Calculated properties

Ta2NbAg6 (R-3m, #166); GGA-PBEsol; formation energy per atom: 0.2 eV/atom
Y4SnSbSeS (P2/m, #10); PET-OMat-S (machine-learned potential); formation energy per atom: -1.4 eV/atom
Mo3Si4C7 (R3m, #160); PET-OMat-S (machine-learned potential); formation energy per atom: 0.1 eV/atom
Li5Sc3 (Cmmm, #65); GGA-PBEsol; formation energy per atom: 0.2 eV/atom